Computed values

| Formula | Case | Method | Remark | Result |
|---|---|---|---|---|
| loss of one H atom from adsorbed CH3C(O)CHCHCHCH to the Ru(0001) surface, leaving CH3C(O)CHCHCHC* and H* | - | harmonic transition-state theory on RPBE//rev-vdW-DF2 | - | log10 of the forward rate constant in s⁻¹ at 200 °C 10.5; log10 of the forward rate constant in s⁻¹ at 300 °C 10.9; log10 of the forward rate constant in s⁻¹ at 400 °C 11.2; common logarithm of the rate constant of the back reaction in s⁻¹ per site, at 300 °C and unit coverages 8.1 |
| SiH4(ads) → SiH3(ads) + H(ads) on Mo(110) at a F precoverage of 7.1 nm⁻² | lateral cell area: 1.12 nm² | harmonic transition-state theory on r2SCAN+rVV10//rev-vdW-DF2 | the same calculation in rev-vdW-DF2 missed its lab check on clean surfaces' barriers; the layer rearranges into a higher form than its reference, and a lower one may exist; an adsorbed state may be short-lived; it may split as it lands | log10 of the forward rate constant in s⁻¹ at 200 °C 12.8; log10 of the forward rate constant in s⁻¹ at 300 °C 12.8; log10 of the forward rate constant in s⁻¹ at 400 °C 12.8 |
| loss of one H atom from adsorbed BH2 to the Rh(111) surface, leaving BH* and H* | - | harmonic transition-state theory on r2SCAN+rVV10//rev-vdW-DF2 | the same calculation in rev-vdW-DF2 missed its lab check on barriers; the slab's lower magnetic state isn't used | log10 of the forward rate constant in s⁻¹ at 200 °C 13.0; log10 of the forward rate constant in s⁻¹ at 300 °C 13.1; log10 of the forward rate constant in s⁻¹ at 400 °C 13.1; common logarithm of the rate constant of the back reaction in s⁻¹ per site, at 300 °C and unit coverages 11.2 |
| elementary step CH3C(O)O* + O* → CH2C(O)O* + OH* on Ir(111) | - | harmonic transition-state theory on RPBE//rev-vdW-DF2 | - | lg(kf/s⁻¹) at 200 °C, site-normalised, unit coverages -7.9; lg(kf/s⁻¹) at 300 °C, site-normalised, unit coverages -4.4; lg(kf/s⁻¹) at 400 °C, site-normalised, unit coverages -1.9; common logarithm of the rate constant of the back reaction in s⁻¹ per site, at 300 °C and unit coverages 5.3 |